DFT results

Compound & Case & Theory & Remark & Result \\
\hline
gadolinium-doped wurtzite Al$_{0.83}$Sc$_{0.17}$N (12.5% of cation sites) & stress-free, one quasi-random Al34Sc8Gd6N48 cell & DFT (PBEsol) & the same calculation in r2SCAN+rVV10 missed its lab check & optical permittivity perpendicular to c 5.51; optical permittivity along c 5.76 \\
Sn_Ni in the outermost plane of δ-Ni$_{2}$Si(100) (Ni termination) & axes b < a < c & r²SCAN+rVV10 on rescaled rev-vdW-DF2 geometries & the same calculation in rev-vdW-DF2 missed its lab check on pure metals & segregation energy (from the like site 4.4 Å deep, negative if this site is favored) -3.88 eV \\
a shorted capacitor of wurtzite AlN (0001) between VN(001) electrodes & 8 cation planes thick, rock-salt VN strained to fit the film, abrupt single-domain model & RPBE on r²SCAN+rVV10 geometries & the same calculation in HSE06 missed its lab check; the electrode is strained by up to 7.3%; an electrode reconstructed; sensitive to spin & electron barrier (interface that the polarization points away from) 1.70 eV; electron barrier (interface that the polarization points toward) 1.81 eV; hole barrier (interface that the polarization points away from) 2.64 eV; hole barrier (interface that the polarization points toward) 2.53 eV \\
splitting of TiH(NH)* into TiH* + NH* on the mixed nitrogen/titanium-terminated TiN(100) surface & - & RPBE//rev-vdW-DF2 & - & activation barrier from the adsorbed reactant 2.32 eV \\
monoclinic HfO$_{2}$(001) with a bridging hydroxyl coverage of 7.6 OH/nm² & reaction O-H* + Hf(NEtMe)4 → O-Hf(NEtMe)3* + HNEtMe (first ligand exchange), 1.06 nm² cell & r²SCAN+rVV10 & - & zero-point correction to the reaction energy (from the separated reactants to the separated products) 0.02 eV \\
polar orthorhombic (Pca21) HfO2 with Ba on 3.12% of the cation sites and compensating vacancies on 1.56% of the O sites & clamped to the polar phase's (001) plane at +1% biaxial strain, in its own lowest orientation, one quasi-random Hf31BaO63 cell & HSE06 on r²SCAN+rVV10 geometries & not checked against measurements & energy relative to the polar Pca21 film -1.6 meV per formula unit \\
gaseous RuO2(OH)⁺ & cation of: hydroxodioxoruthenium & ωB97M-V//ωB97X-D3(BJ) & - & ground-state spin multiplicity 1 \\
one He atom on free-standing graphene with a divacancy & - & transition-state theory on HSE06-D3(BJ) on r²SCAN+rVV10 geometries & not checked against measurements; rough, by a factor of ten or more; no tunnelling & log10 of the rate of crossing the barrier through the sheet in s⁻¹ (per opening, from the gas at 1 bar, 25 °C) -44.7; log10 of the rate of crossing the barrier through the sheet in s⁻¹ (per opening, from the gas at 1 bar, 400 °C) -16.1 \\